When the Si<sub>Ge</sub>–Va<sub>Ge</sub> center in rutile germania in P4<sub>2</sub>/mnm, tetragonal (charge state -2, total spin 1, approximate point group C1) is calculated with r2SCAN on HSE06 geometries, the net spin magnetization summed over all Ge sites is -0.04 electrons, the net spin magnetization summed over all O sites is 2.04 electrons and the net spin magnetization summed over all Si sites is -0.01 electrons.